Computed values

hybrid DFT (HSE06) predicts that VPt3Zn2 [P4/mmm] has a V/N of 14.1 Å³ per atom.